Computed values

crystal & system & theory & remark & thermodynamic charge-state transition energy (0/-1) from the top of the silicon valence band [eV] \\
\hline
SiO$_{2}$ on a Si(110) substrate (model #2) & Si dangling bond (backed by three Si, a centre of the Pb family) near the interface, 2.2 Å into the Si from interface 2 & r2SCAN & one site in one model; the same calculation in HSE06 failed its lab check & 0.58 \\